Q: What does r2SCAN give for antimony-doped InAs (F-43m) with a dopant concentration of 5.6×10²⁰ atoms/cm³ (3.12% of the arsenic replaced) (ordered array of charge-neutral dopants, undoped lattice constants from r2SCAN+rVV10) (remark: not checked against measurements)?
A: The average linear lattice strain if the cell were allowed to relax is 0.223 %, the linear lattice strain per unit dopant concentration is 4.01 Å³ and the theoretical shift in band-gap energy when only the dopants' lattice strain is included is -0.037 eV.

Task: estimate the LAK on r2SCAN geometries result for an O atom (bonded to 3 In and 1 Ga; 3.03 Å from the defect) at an O vacancy (charge +2; the missing O was bonded to 2 In and 1 Ga; nearest metals Ga at 2.3 Å, In at 2.5 Å, In at 2.5 Å, Ga at 2.6 Å and In at 2.9 Å) in indium gallium oxide (amorphous, 3 In per 1 Ga) (remark: such values missed their lab check; a learned potential made the glass).
Answer: oxygen-17 quadrupolar coupling C_Q -3.35 MHz

Q: What does r2SCAN+rVV10 on rescaled r2SCAN geometries give for S bound to the Ti vacancy in orthorhombic TiSi (Pnma, #62) (S coordinated by 1 Si and 4 Ti, host Si displaced from the lattice sites) (remark: not checked against measurements)?
A: The vacancy trapping energy of interstitial sulfur neglecting zero-point energy (positive when trapping is favorable) is 3.13 eV and the S–vacancy binding energy (relative to interstitial S, positive for attraction, with r2SCAN ZPE correction) is 3.14 eV.

Task: estimate the HISS result for H-decorated O vacancy near the interface of amorphous HfO2 on amorphous SiO2 (within non-crystalline HfO2, 2.7 Å from interface no. 1) (remark: one site in one model; includes a wider rearrangement of the stack; a lower structure may be missing; the passivant doesn't stay bonded at the defect; a nearby site is lower; a lower state of another sort isn't counted; not checked against measurements).
Answer: passivation energy with respect to molecular H2 for E_F at midgap of amorphous HfO2 (exothermic < 0) -0.07 eV

Q: What does HSE06 give for chromium replacing titanium in tetragonal SrTiO3 (charge +1, spin 1/2, about C1 symmetry, nucleus: O with 1 Cr at 1.78 Å, 1 Ti at 2.13 Å and 3 Sr at 2.70 to 2.80 Å, 1.78 Å from the atom with the most spin, mean of 2 alike) (remark: some of the distortion may be the host's own)?
A: The oxygen-17 hyperfine interaction tensor eigenvalue closest to zero is 9.69 MHz, the principal component of A(¹⁷O) with the second-largest magnitude is 11.7 MHz, the largest-magnitude principal value of the ¹⁷O hyperfine tensor is -30.2 MHz and the core-polarization contribution to the ¹⁷O isotropic hyperfine coupling constant is 6.10 MHz.

Q: What does r2SCAN+rVV10 give for antipolar orthorhombic (Pbca) ZrO2 with Tm on 6.25% of the cation sites and compensating vacancies on 1.56% of the O sites (stress-free, one quasi-random Zr30Tm2O63 cell) (remark: not checked against measurements)?
A: The relative energy (polar Pca2_1 phase = 0) is -9.4 meV per formula unit.

Q: What does PBEsol give for the band of the free S-H stretch of hydrogen-bonded SH2 bonded to Zn (one mode per cell) at the reacting site after the step S-H* + HfCl4 → S-HfCl3* + HCl on cubic (zinc-blende) ZnS(110) with H2S adsorbed two-thirds molecularly and one-third dissociatively as SH and H, at one molecule per surface Zn site (1.2 nm² supercell) (remark: not checked against measurements; the product may have lower forms; rough, from few k-points)?
A: The absolute IR intensity A per cell (E ∥ surface, both directions summed) is 440 km/mol.

Q: What does ωB97M-V//ωB97X-D3(BJ) give for the gas-phase WO2Cl2 + Al(C2H5)3 ligand-exchange product complex before dissociation into WO2(C2H5)Cl and Al(C2H5)2Cl (multiplicity = 1) (remark: not checked against measurements)?
A: The enthalpy relative to the separated reactants at 298 K is -192.7 kJ mol⁻¹.

Task: estimate the r2SCAN-D4/SMD//B3LYP-D4 result for the aqueous cleavage of the Ge-O bond of Ge(GeH3)(OH)2-OGeH3 (a cluster model of germanium's native oxide) by F⁻ (3 further explicit waters, etchant at 1 mol/L, associative path) (remark: this method missed its lab check; the change with temperature is unreliable).
Answer: log10 of the Eyring rate constant per bond (s⁻¹) at 80 °C and 1 M etchant 1.6

Task: estimate the r2SCAN+rVV10//rev-vdW-DF2 result for the reaction Cu(hfac)(cod)* → Cu(cyclo[CH2CH2CHCHCH2CHCHCH])(hfac)* + H* on Al-terminated θ-CuAl2(001) precovered with 15.9 Al per nm² (1.83 nm² cell, cod: 1,5-cyclooctadiene, hfac: hexafluoroacetylacetonate) (remark: the same calculation in rev-vdW-DF2 missed its lab check on clean surfaces' barriers).
Answer: transition-state level on the energy profile, with the gas-phase reactant as zero -1.43 eV and TS energy shift, covered minus clean surface, gas-referenced 0.34 eV

Task: estimate the LAK on r2SCAN geometries result for an O atom (bonded to 3 Ga at 1.84 to 2.02 Å) in non-crystalline In–Ga–Zn oxide with [In]:[Ga]:[Zn] = 1:4:1 (pristine structure from quench run 3) (remark: such values missed their lab check; a learned potential made the glass).
Answer: oxygen-17 quadrupolar coupling C_Q 5.84 MHz

Q: What does DD-PBE0 on HSE06 geometries give for germanium replacing aluminum adjacent to nitrogen replacing oxygen in α-Al2O3 (R-3c, #167) (charge -1, spin 1/2, about C1 symmetry, nucleus: Al with 6 O at 1.82 to 1.99 Å, 3.59 Å from the atom with the most spin) (remark: this charge is never the stable one)?
A: The quadrupole coupling constant C_Q(²⁷Al) is -3.41 MHz and the Voronoi spin population of the atom is 0.003 electrons.

Q: What does r2SCAN+rVV10 give for a shorted FeCAP made of (001)-oriented Pca21 Hf0.5Zr0.5O2 and (111)-oriented, titanium-terminated TiN electrodes (8 cation planes thick, ordered alloy, rock-salt TiN strained to fit the film, abrupt single-domain model, polarization counted from cubic fluorite, with Ta in place of all the outermost cations and 1/2 O added for each outermost cation at its top interface, polarized toward the top interface, planes counted from the interface that the polarization points away from) (remark: not checked against measurements)?
A: The layer-resolved density of states at E_F for cation layer 1 is 0.22 per eV per cation, the layer-resolved density of states at E_F for cation layer 2 is 0.010 per eV per cation, the layer-resolved density of states at E_F for cation layer 3 is 0.0012 per eV per cation, the layer-resolved density of states at E_F for cation layer 4 is 0.00011 per eV per cation, the layer-resolved density of states at E_F for cation layer 5 is 0.00012 per eV per cation and the layer-resolved density of states at E_F for cation layer 6 is 0.0010 per eV per cation.

Q: What does RPBE on rescaled r2SCAN geometries give for one additional He atom incorporated in an amorphous TaN matrix (single supercell, highest saddle of the minimax percolating path, d(Ta) = 1.81, 2.00 Å, d(N) = 2.08 Å, ZPE-uncorrected) (remark: not checked against measurements; for H in metallic glasses such barriers are mostly above the measured ones; a learned potential made the glass)?
A: The apparent activation energy of He permeation per atom, gas-phase reference is 3.78 eV and the E_a for diffusion is 2.68 eV.

Task: estimate the r2SCAN result for a Ga atom (neighbours O at 1.80 and 1.83 Å; H at 1.90 Å; nearest metal Zn at 2.83 Å; 1.9 Å from the defect) with the most spin in its sphere at an O vacancy holding one H (charge 0; as H on metal; the missing O was bonded to 2 Ga and 1 Zn; nearest metals Ga at 2.1 Å, Ga at 2.5 Å, Zn at 2.7 Å, Ga at 3.4 Å and In at 3.4 Å) in a-InGaZnO4 (low density, 5.24 g/cc) (remark: a learned potential made the glass; this form is never the stable one in HSE06).
Answer: spin-up minus spin-down s-electron count in the atomic PAW sphere 0.170 electrons, on-site p spin magnetisation within the PAW radius 0.124 electrons and d-projected spin population within the atomic PAW sphere 0.004 electrons

Task: estimate the LAK on r2SCAN geometries result for an O atom (bonded to 3 Ga at 1.87 to 2.00 Å) in indium gallium oxide (amorphous, 1 In per 5 Ga) (pristine structure from quench run 7) (remark: such values missed their lab check; a learned potential made the glass).
Answer: oxygen-17 quadrupolar coupling C_Q 3.12 MHz